{"compound": "Au1 Cu1 Pt2", "space_group": "No. 139", "method": "HSE12s", "average DOS within approximately ±0.2 eV of the Fermi level [states/eV per atom]": 0.419, "mean Fermi speed [10⁵ m/s]": 6.634}
{"compound": "Bi1 O4 S4 Sb3", "space_group": "No. 38", "method": "DFT (PBEsol)", "theoretical energy band gap [eV]": 0.00}